When the Cu (100) (Fm-3m)/ZnSnP2 (100) (I-42d) contact is calculated with r²SCAN+rVV10 with HSE06 band edges (remark: this method failed a lab check: a barrier's change between two metals on one substrate), the Schottky barrier height for electrons is 1.08 eV and the Schottky barrier height for holes is 0.636 eV.